## BBr2CH2CH3 + Zn(C2H5)2 → BBr(CH2CH3)2 + Zn(C2H5)Br ligand-exchange transition state in the gas phase, on the singlet surface
ωB97X-D3(BJ) results
magnitude of the imaginary frequency: 200 cm-1
Br-Zn distance (additional bond between the two reactants): 2.90 Å
Br-Zn Mayer bond order (additional bond between the two reactants): 0.15
total Hirshfeld charge on the first reactant's atoms: 0.03 e

## anatase TiO2 (I41/amd), Mg on Ti's site next to N on O's site, charge 0, spin 1/2, about Cs symmetry, nucleus: Ti with 5 O at 1.77 to 2.06 Å and 1 N at 2.02 Å, 2.02 Å from the atom with the most spin
HSE results
principal ⁴⁷Ti hyperfine value (smallest in size): 3.02 MHz
principal ⁴⁷Ti hyperfine value (middle in size): 3.07 MHz
principal ⁴⁷Ti hyperfine value (largest in size): 4.20 MHz
core-polarization part of the isotropic ⁴⁷Ti hyperfine coupling: -0.09 MHz